Simulation summary

Calculations on BaTaO2N (space group P4mm) with r2SCAN yield a calculated dE_g^dir/d ln V of 13.0 eV and an incompressibility K of 104 GPa. With r2SCAN, we obtain for BaCaAu3 (space group Cmcm) a product of resistivity and electron mean free path along the least favourable axis of 29.9 ×10⁻¹⁶ Ω m².